Computed values

crystal	symmetry	system	method	remark	result
triclinic In3AsS3	P1	Sn substituting for As, 1 of 4 replaced	r2SCAN+D3(BJ)	doubtful: the moment doesn't fit the electron count, so bands are partly filled on this k-mesh	total spin magnetic moment of the cell 0.671 μB; highest spin moment of any atom 0.115 μB
Tl2MnSnTe4	I-42m	Zn substituting for Tl, 1 in 8	r2SCAN meta-GGA	not the ground state	total spin magnetic moment of the cell 19 μB; highest spin moment of any atom 4.508 μB
orthorhombic CN	Pnnm	Ni substituting for N, 1 of 24 replaced	DFT-LDA	-	total spin magnetic moment of the cell 1 μB; highest spin moment of any atom 0.517 μB
zincblende magnesium telluride	-	Zr substituting for Mg, 1 of 16 replaced	PBEsol+SOC	-	total spin magnetic moment of the cell 1.996 μB; highest spin moment of any atom 1.144 μB; magnitude of the largest atomic orbital magnetic moment 0.083 μB
M-type GdTaO4	C2/c	P substituting for O (3-fold site), 1 in 16	r2SCAN meta-GGA	-	total spin magnetic moment of the cell 29 μB; highest spin moment of any atom 6.798 μB
rhombohedral Sc3In2Al3N8	R3m	Cd substituting for In (site 2 of 2), x_Cd = 25%	vdW-DF	doubtful	total spin magnetic moment of the cell 0.436 μB; highest spin moment of any atom 0.370 μB
wolframite-type nickel molybdate	P2/c	Re substituting for Mo, 1 of 4 replaced	r2SCAN meta-GGA	not the ground state	total spin magnetic moment of the cell 7 μB; highest spin moment of any atom 1.629 μB
rhombohedral Li7TaO6	R3	Re substituting for Ta, 1 of 4 replaced	PBEsol+SOC	doubtful: the moment doesn't fit the electron count, so bands are partly filled on this k-mesh	total spin magnetic moment of the cell 1.619 μB; highest spin moment of any atom 1.096 μB; magnitude of the largest atomic orbital magnetic moment 0.206 μB